First-principles data

LDA gives a (101̄0) slab of titanium chromium antimonide (TiCrSb₂) (about 14 Å thick, with phosphorus in place of the outermost antimony) a work function of 4.77 eV.
PBE gives a (100)-oriented surface of yttrium scandium nitride (YSc₅N₆) (C2/m, monoclinic) (4.9 Å thick film) a work function of 3.41 eV.
optB86b-vdW gives W₃Ge₂Si₄(100) (Fmm2, orthorhombic) (9.2 Å thick film) a work function of 4.57 eV.
PBE gives the (100) surface of FeB-type TiSi (Pnma) (6.5 Å film) a work function of 2.64 eV.